Hg3NI3 [Pm] was studied in PBEsol (remark: without LO-TO splitting), where its maximum zone-center phonon frequency (no LO-TO splitting) equals 495 1/cm.

Hf2Bi [I4/mmm] was studied in r2SCAN (remark: without LO-TO splitting), where its maximum zone-center phonon frequency (no LO-TO splitting) equals 169 1/cm.

Within HSE06, NaLiZrSe3 [C2/m] (+1.6% equibiaxial strain in (001)) is found to have a unit-cell parameter a of 6.969 angstrom, a b lattice parameter of 11.86 angstrom, a c of 7.013 angstrom, a D_calc of 4.326 g/cm3, a nearest-neighbor distance averaged over all atoms of 2.745 angstrom and a distance from selenium to the closest atom in its first coordination shell of 2.693 angstrom.

Sr2GeO4 [P2_1/m] was studied in vdW-DF3-opt2, where its mean atomic volume equals 15.6 A^3/atom.

HfZrCS [P-6m2] was studied in PET-OMAD-S (machine-learned potential) (remark: without LO-TO splitting), where its maximum zone-center phonon frequency (no LO-TO splitting) equals 590 1/cm.

PtCu3 [Pm-3m] ((001) biaxial strain, ε_∥ = +2.4%, ε_⊥ = 0) was studied in MEAM (force field), where its lowest optical phonon frequency at Γ (imaginary shown as negative) equals 93.89 1/cm.

RbRhS2 [R-3m] was studied in PBEsol, where its lowest optical phonon frequency at Γ (imaginary shown as negative) equals 84.04 1/cm.

Mo4SeTe7 [Cm] was studied in HSE06, where its calculated min. direct gap equals 1.294 eV.